{"compound": "Hf6In2Ru", "space_group": "No. 189", "system": "Ga(In) defect, sublattice concentration 1/6", "method": "r2SCAN", "substitution energy E_sub [eV]": -0.5}
{"compound": "Ba2LaCu5S6", "space_group": "C2/m", "system": "N substituting for S (3-fold site), 1 in 12", "method": "PBEsol", "remark": "doubtful: it relaxed to a cell whose proportions differ from the given one's by over 8%", "substitution energy E_sub [eV]": 2.8}
{"compound": "stannite Cu2Se4SnZn", "system": "Pd(Cu) defect, sublattice concentration 1/8", "method": "r2SCAN", "substitution energy E_sub [eV]": 0.8}
{"compound": "WPt6Cu", "space_group": "P4/mmm", "system": "Ni substituting for Cu, 1 in 4", "method": "r2SCAN", "substitution energy E_sub [eV]": 0.3}